DFT results

r²SCAN predicts that an In atom (with a share of the trapped electrons; neighbours O at 2.13, 2.18, 2.21 and 2.23 Å; nearest metal In at 2.81 Å; 3.61 Å from the defect) at an O vacancy holding one H (charge -1; as H on metal; the missing O was bonded to 4 In; nearest metals In at 2.0 Å, In at 2.3 Å, In at 2.3 Å, In at 2.3 Å and In at 3.6 Å) in amorphous In-Ga-O with In:Ga = 3:1 (remark: not checked against measurements; a learned potential made the glass; it may ionize in a larger cell; metals trap two of the electrons, and in HSE06 such forms are almost never as stable as charge +1; without the cell's charged background, about 0.2 eV higher per unit of positive charge; with the core hole its sign may differ) has a ΔE_B(In 1s, initial state) with respect to the pristine-film In average of -0.02 eV and a defect-induced initial-state shift in the In 1s binding energy of the same atom of -0.28 eV.
r²SCAN gives an In atom (with a share of the trapped electrons; neighbours O at 2.13, 2.16, 2.19, 2.35 and 2.37 Å; nearest metal In at 3.14 Å; 1.92 Å from the defect) at an O vacancy (charge 0; the missing O was bonded to 4 In; nearest metals In at 1.7 Å, In at 1.9 Å, In at 2.3 Å, In at 2.4 Å and Ga at 3.5 Å) in amorphous In-Ga-O with In:Ga = 2:1 (remark: not checked against measurements; a learned potential made the glass; it may ionize in a larger cell; with the core hole its sign may differ) a ΔE_B(In 1s, initial state) with respect to the pristine-film In average of 0.26 eV and a defect-induced initial-state shift in the In 1s binding energy of the same atom of 0.33 eV.